DFT results

reaction Ir(MeCp)(chd)* + O* → Ir(cyclo[CH2CHCHCHCHCH])(MeCp)* + OH* on Ir(111) precovered with 5.0 O per nm², 1.61 nm² cell, chd: 1,3-cyclohexadiene | rev-vdW-DF2 (remark: this method missed its lab check on clean surfaces' barriers) | activation energy relative to the separately adsorbed reactants: 1.13 eV
protonation of adsorbed acac by N2H4* to form Hacac* and NH2NH* on Ru(10-15), Hacac: acetylacetone (enol), acac: acetylacetonate | RPBE//rev-vdW-DF2 | activation energy relative to the separately adsorbed reactants: 0.47 eV